Computed values

C₂H₂N₆O₄ (space group P2₁/c), at 2 GPa by HSE06+D3(BJ) → lowest optical-branch frequency at the BZ center (negative for an imaginary mode) 44.68 cm⁻¹
BaCuLa₂ (space group R-3m) by PET-OMat-S (machine-learned potential) (remark: doubtful: it relaxed to a cell whose proportions differ from the given one's by over 8%) → lowest optical-branch frequency at the BZ center (negative for an imaginary mode) 28.11 cm⁻¹
Hg₂Mg₂SSe₃ (space group P3m1) by PET-MAD-S 1.6 (machine-learned potential) → lowest optical-branch frequency at the BZ center (negative for an imaginary mode) 24.40 cm⁻¹
Al₃IrTi₂ (space group Cmmm) by MACE-MPA-0 (machine-learned potential) → lowest optical-branch frequency at the BZ center (negative for an imaginary mode) 90.16 cm⁻¹
AgAlIn₂La (space group I-4m2) by PET-OMat-S (machine-learned potential) → lowest optical-branch frequency at the BZ center (negative for an imaginary mode) -29.12 cm⁻¹
ReV₈ (space group I4/mmm) by PET-OMat-S (machine-learned potential) → lowest optical-branch frequency at the BZ center (negative for an imaginary mode) 126.9 cm⁻¹
AuCuSO (space group R3m) by r2SCAN → lowest optical-branch frequency at the BZ center (negative for an imaginary mode) 85.57 cm⁻¹
CuTaTe₂ (space group P2₁/m) by PET-OMat-S (machine-learned potential) → lowest optical-branch frequency at the BZ center (negative for an imaginary mode) 65.96 cm⁻¹
Sc3GeN (space group Pm-3m) by PET-OMat-S (machine-learned potential) → lowest optical-branch frequency at the BZ center (negative for an imaginary mode) 111.8 cm⁻¹
CaCl₆Si (space group Fm-3m) by PET-MAD-S 1.6 (machine-learned potential) → lowest optical-branch frequency at the BZ center (negative for an imaginary mode) -75.18 cm⁻¹
YSc4Ni5 (space group P4/mmm) by MACE-MPA-0 (machine-learned potential) → lowest optical-branch frequency at the BZ center (negative for an imaginary mode) 49.38 cm⁻¹
AsB₂N, free-standing 2D crystal by SevenNet-0 (machine-learned potential) → lowest optical-branch frequency at the BZ center (negative for an imaginary mode) -399.6 cm⁻¹
Nb₂Sn (space group I4/mmm) by PBEsol → lowest optical-branch frequency at the BZ center (negative for an imaginary mode) 166.2 cm⁻¹
Hg₂MgTe₆Zn₃ (space group Pmm2) by PBEsol → lowest optical-branch frequency at the BZ center (negative for an imaginary mode) 20.55 cm⁻¹
Cu₂FeNi (space group I-4m2) by LDA → lowest optical-branch frequency at the BZ center (negative for an imaginary mode) 203.7 cm⁻¹
AlMnSi (space group Pnma) by PBEsol → lowest optical-branch frequency at the BZ center (negative for an imaginary mode) 166.8 cm⁻¹